First-principles data

r2SCAN meta-GGA run on Al4Sb3P [P-43m] finished: longitudinal wave speed c_L in a polycrystal = 5.339 km s⁻¹, polycrystalline transverse sound velocity = 3.055 km s⁻¹, Debye temperature (elastic) = 337.0 K
PET-OMat-S (machine-learned potential) run on LiLuNiGe [F-43m] finished: longitudinal wave speed c_L in a polycrystal = 4.350 km s⁻¹, polycrystalline transverse sound velocity = 2.485 km s⁻¹, Debye temperature (elastic) = 334.1 K
r2SCAN meta-GGA run on Co5Ir7 [Cmmm] finished: longitudinal wave speed c_L in a polycrystal = 5.033 km s⁻¹, polycrystalline transverse sound velocity = 2.622 km s⁻¹, Debye temperature (elastic) = 372.1 K
DFT (PBEsol) run on Al2SiGeO6 [P31m] finished: longitudinal wave speed c_L in a polycrystal = 8.220 km s⁻¹, polycrystalline transverse sound velocity = 4.632 km s⁻¹, Debye temperature (elastic) = 684.0 K
r2SCAN meta-GGA run on Sn2Ni4SeS5 [Cm] finished: longitudinal wave speed c_L in a polycrystal = 4.201 km s⁻¹, polycrystalline transverse sound velocity = 2.221 km s⁻¹, Debye temperature (elastic) = 285.1 K
DFT (PBEsol) run on Au3TaSeS3 [R3m] finished: longitudinal wave speed c_L in a polycrystal = 2.959 km s⁻¹, polycrystalline transverse sound velocity = 1.629 km s⁻¹, Debye temperature (elastic) = 183.3 K
PET-MAD-S 1.6 (machine-learned potential) run on InGaAl2BSb5 [Cm] finished: longitudinal wave speed c_L in a polycrystal = 4.338 km s⁻¹, polycrystalline transverse sound velocity = 2.475 km s⁻¹, Debye temperature (elastic) = 270.6 K
DFT (PBEsol) run on YSc3Si6Ge6 [Cm] finished: longitudinal wave speed c_L in a polycrystal = 6.002 km s⁻¹, polycrystalline transverse sound velocity = 3.569 km s⁻¹, Debye temperature (elastic) = 452.2 K
DFT (PBEsol) run on Mg2Zn3S2O3 [P1] finished: longitudinal wave speed c_L in a polycrystal = 5.987 km s⁻¹, polycrystalline transverse sound velocity = 2.839 km s⁻¹, Debye temperature (elastic) = 388.2 K
MACE-MPA-0 (machine-learned potential) run on MgRuNiGa [F-43m] finished: longitudinal wave speed c_L in a polycrystal = 5.301 km s⁻¹, polycrystalline transverse sound velocity = 2.796 km s⁻¹, Debye temperature (elastic) = 388.1 K
EAM (force field) run on Ti2MoCu [Fm-3m] finished: longitudinal wave speed c_L in a polycrystal = 5.346 km s⁻¹, polycrystalline transverse sound velocity = 2.712 km s⁻¹, Debye temperature (elastic) = 359.6 K
PET-OMat-S (machine-learned potential) run on InGaB4As6 [Cm] finished: longitudinal wave speed c_L in a polycrystal = 5.670 km s⁻¹, polycrystalline transverse sound velocity = 3.357 km s⁻¹, Debye temperature (elastic) = 426.8 K